When the In0.5Ga0.5P/In0.5625Al0.4375As0.5P0.5 heterojunction, strained to GaAs (001) is calculated with HSE06 + spin-orbit coupling, the barrier height for electrons going from In0.5Ga0.5P to In0.5625Al0.4375As0.5P0.5 is 0.0778 eV, the barrier height for holes going from In0.5Ga0.5P to In0.5625Al0.4375As0.5P0.5 is -0.145 eV, the calculated band gap of In0.5Ga0.5P is 1.94 eV and the calculated band gap of In0.5625Al0.4375As0.5P0.5 is 1.87 eV. We ran HSE06 + spin-orbit coupling on the In0.1875Al0.125Ga0.6875As/Al0.25Ga0.75As0.125P0.875 heterojunction, strained to GaAs (001) and found that its barrier height for electrons going from In0.1875Al0.125Ga0.6875As to Al0.25Ga0.75As0.125P0.875 is 0.0810 eV, its barrier height for holes going from In0.1875Al0.125Ga0.6875As to Al0.25Ga0.75As0.125P0.875 is 0.406 eV, its calculated band gap of In0.1875Al0.125Ga0.6875As is 1.23 eV and its calculated band gap of Al0.25Ga0.75As0.125P0.875 is 1.72 eV. When the Hg0.6875Mg0.3125S/Hg0.375Mg0.625S heterojunction, strained to MgS0.3125Se0.6875 (001) is calculated with HSE06 + spin-orbit coupling, the barrier height for electrons going from Hg0.6875Mg0.3125S to Hg0.375Mg0.625S is 0.645 eV, the barrier height for holes going from Hg0.6875Mg0.3125S to Hg0.375Mg0.625S is 0.336 eV, the calculated band gap of Hg0.6875Mg0.3125S is 1.33 eV and the calculated band gap of Hg0.375Mg0.625S is 2.31 eV. When CdTe/InSb on InSb(110) is calculated with HSE06 + spin-orbit coupling (remark: this method failed a lab check: barrier for electrons), the barrier height for electrons going from CdTe to InSb is -0.481 eV. When Zn0.125Cd0.875S0.1875Se0.8125/InAs0.6875P0.0625Sb0.25 on GaSb(110) is calculated with HSE06 + spin-orbit coupling (remark: this method failed a lab check: barrier for electrons), the barrier height for electrons going from Zn0.125Cd0.875S0.1875Se0.8125 to InAs0.6875P0.0625Sb0.25 is -0.152 eV. When the β-In0.5Ga1.5O3/β-Al0.5In0.5GaO3 heterojunction, strained to β-In0.25Ga1.75O3 (−201) is calculated with a dielectric-dependent hybrid + spin-orbit coupling, the barrier height for electrons going from β-In0.5Ga1.5O3 to β-Al0.5In0.5GaO3 is 0.262 eV, the calculated band gap of β-In0.5Ga1.5O3 is 4.54 eV and the calculated band gap of β-Al0.5In0.5GaO3 is 4.73 eV. When the GaAs/Al0.6875Ga0.3125As heterojunction, strained to GaAs (001) is calculated with HSE06 + spin-orbit coupling, the barrier height for electrons going from GaAs to Al0.6875Ga0.3125As is 0.253 eV, the barrier height for holes going from GaAs to Al0.6875Ga0.3125As is 0.397 eV, the calculated band gap of GaAs is 1.30 eV and the calculated band gap of Al0.6875Ga0.3125As is 1.95 eV. When Si0.03125Ge0.96875/Ge on Si0.375Ge0.625(001) is calculated with HSE06 + spin-orbit coupling, the barrier height for electrons going from Si0.03125Ge0.96875 to Ge is -0.00329 eV, the barrier height for holes going from Si0.03125Ge0.96875 to Ge is -0.0309 eV, the calculated band gap of Si0.03125Ge0.96875 is 0.729 eV and the calculated band gap of Ge is 0.695 eV. When the In0.6875Ga0.3125P/InP heterojunction, strained to InP (001) is calculated with HSE06 + spin-orbit coupling, the barrier height for electrons going from In0.6875Ga0.3125P to InP is -0.0749 eV, the barrier height for holes going from In0.6875Ga0.3125P to InP is 0.130 eV, the calculated band gap of In0.6875Ga0.3125P is 1.33 eV and the calculated band gap of InP is 1.38 eV. When the Si0.5Ge0.5/Si0.5Ge0.40625Sn0.09375 heterojunction, strained to Si0.5Ge0.5 (001) is calculated with HSE06 + spin-orbit coupling, the barrier height for electrons going from Si0.5Ge0.5 to Si0.5Ge0.40625Sn0.09375 is -0.00312 eV, the barrier height for holes going from Si0.5Ge0.5 to Si0.5Ge0.40625Sn0.09375 is -0.226 eV, the calculated band gap of Si0.5Ge0.5 is 0.968 eV and the calculated band gap of Si0.5Ge0.40625Sn0.09375 is 0.739 eV. When the InP/In0.875Ga0.125P heterojunction, strained to InP (110) is calculated with HSE06 + spin-orbit coupling, the barrier height for electrons going from InP to In0.875Ga0.125P is -0.0314 eV, the barrier height for holes going from InP to In0.875Ga0.125P is -0.0393 eV, the calculated band gap of InP is 1.38 eV and the calculated band gap of In0.875Ga0.125P is 1.31 eV. We ran a dielectric-dependent hybrid + spin-orbit coupling on the β-Al0.25In0.5Ga1.25O3/β-Al0.75In0.5Ga0.75O3 heterojunction, strained to β-Al0.25In0.5Ga1.25O3 (001) and found that its barrier height for electrons going from β-Al0.25In0.5Ga1.25O3 to β-Al0.75In0.5Ga0.75O3 is 0.188 eV, its calculated band gap of β-Al0.25In0.5Ga1.25O3 is 4.53 eV and its calculated band gap of β-Al0.75In0.5Ga0.75O3 is 4.84 eV. We ran HSE06 + spin-orbit coupling on GaP0.8125Sb0.1875/In0.1875Al0.6875Ga0.125As0.75P0.25 on GaAs(001) and found that its barrier height for electrons going from GaP0.8125Sb0.1875 to In0.1875Al0.6875Ga0.125As0.75P0.25 is -0.00123 eV, its barrier height for holes going from GaP0.8125Sb0.1875 to In0.1875Al0.6875Ga0.125As0.75P0.25 is 0.479 eV, its calculated band gap of GaP0.8125Sb0.1875 is 1.46 eV and its calculated band gap of In0.1875Al0.6875Ga0.125As0.75P0.25 is 1.94 eV. When the In0.5Ga0.5Sb/In0.5Al0.5Sb heterojunction, strained to In0.375Al0.625Sb (110) is calculated with HSE06 + spin-orbit coupling, the barrier height for electrons going from In0.5Ga0.5Sb to In0.5Al0.5Sb is 0.579 eV, the barrier height for holes going from In0.5Ga0.5Sb to In0.5Al0.5Sb is 0.201 eV, the calculated band gap of In0.5Ga0.5Sb is 0.256 eV and the calculated band gap of In0.5Al0.5Sb is 1.04 eV. We ran a dielectric-dependent hybrid + spin-orbit coupling on the Ba0.5Sr0.5Zr0.5Sn0.5O3/LaScO3 heterojunction, strained to Ba0.5Sr0.5Zr0.5Sn0.5O3 (001) (remark: this method failed a lab check: barrier for electrons) and found that its barrier height for electrons going from Ba0.5Sr0.5Zr0.5Sn0.5O3 to LaScO3 is 0.0675 eV. When the Hg0.4375Zn0.5625S/Zn0.5Cd0.125Mg0.375S0.875Te0.125 heterojunction, strained to GaAs (001) is calculated with HSE06 + spin-orbit coupling, the barrier height for electrons going from Hg0.4375Zn0.5625S to Zn0.5Cd0.125Mg0.375S0.875Te0.125 is 1.04 eV, the barrier height for holes going from Hg0.4375Zn0.5625S to Zn0.5Cd0.125Mg0.375S0.875Te0.125 is 0.0280 eV, the calculated band gap of Hg0.4375Zn0.5625S is 1.71 eV and the calculated band gap of Zn0.5Cd0.125Mg0.375S0.875Te0.125 is 2.78 eV.